- Ba2SnGe in Amm2: PBEsol+D3(BJ) electronic DOS in a window of about ±0.2 eV centered on the Fermi energy 0.392 states/eV per atom, average electron speed at the Fermi level 3.004 10⁵ m/s
- Be2Si2P3As in C2, no. 5: HSE06 E_f -0.41 eV per atom
- PbHg2MgS4 (lead mercury magnesium sulfide) in I-4, no. 82: LDA calculated band gap 1.23 eV
- CdTlPSe in R3m, no. 160: PBEsol bulk modulus 53 GPa